Calculated properties

crystal  system  method  peak displacement of the struck atom (35.7 eV recoil) [Å]
BN  primary N recoil, hexagonal BN structure, bonded to 3 B, 192-atom cell at 0 K, at r2SCAN+rVV10's lattice, kicked along [0.76 -1 0.24 -0.22], 24° from pointing at a bonded neighbour, on a line that passes 0.6 Å from the B atom 1.3 Å ahead  r²SCAN molecular dynamics  3.03